Computed values

When the (0001) surface of corundum-type In2O3 [R-3c] (9.7 Å film) is calculated with HSE06@PBE, the ionization potential is 7.69 eV. Experimentally, In2O3 (Ia-3) has an ionisation energy of 8.15 eV.